Crystal, Symmetry, Case, Method, Formation energy [eV]
W3MoSi8, C2/m, "neutral W vacancy (site 1 of 2), 36-atom cell, from the pure elements", PET-MAD-S 1.6 (machine-learned potential), 3.6
WMoTe4, "Pmma, No. 51", "neutral vacant Te site (next to 2 Mo and 1 W), 24 atoms per supercell, pure elements as reference", rev-vdW-DF2, 2.9
GeSi5C5Sn, "P3m1, No. 156", "neutral vacant Si site (site 4 of 5), 36 atoms per supercell, pure elements as reference", PBEsol, 6.6
CsRbGeF6, "F-43m, No. 216", "neutral antisite Cs on the Rb sublattice, 36 atoms per supercell, pure elements as reference", MACE-MPA-0 (machine-learned potential), -0.1